Calculated properties

crystal; symmetry; case; functional; V/N [Å^3/atom]
Zn₈Ag₂₃Mg₁₆; P2; NM calculation; DFT (r2SCAN); 17.3